Within r²SCAN ΔSCF, a Ga atom (with a share of the trapped electrons; neighbours O at 1.84, 1.86 and 1.92 Å; nearest metal In at 2.63 Å; 1.71 Å from the defect) at an O vacancy holding one H (charge -1; as H on metal; the missing O was bonded to 2 In, 1 Ga and 1 Zn; nearest metals Zn at 1.7 Å, Ga at 1.7 Å, In at 2.0 Å, In at 2.3 Å and Zn at 3.2 Å) in a-InGaZnO₄ cooled at a rate of 3 × 10¹² K/s (remark: not checked against measurements; a learned potential made the glass; it may ionize in a larger cell; metals trap two of the electrons, and in HSE06 such forms are almost never as stable as charge +1; without the cell's charged background, about 0.2 eV higher per unit of positive charge) is found to have a Ga 2p core-level binding energy shift relative to the Ga average in the defect-free film of -0.51 eV.